Calculated properties

[GGA-PBEsol] InGa2Al3As6 (P1, No. 1), point defect Cd_Ga (site 1 of 2), 1-in-4 replacement: lattice parameter a = 4.082 Å, cell length b = 7.031 Å, lattice parameter c = 10.82 Å, mean dopant–neighbour distance over the 4 closest atoms = 2.597 Å, relative change in volume per atom = 1.370 %